[HSE06 hybrid DFT] La3AsP in C2/m: formation enthalpy = -1.4 eV/atom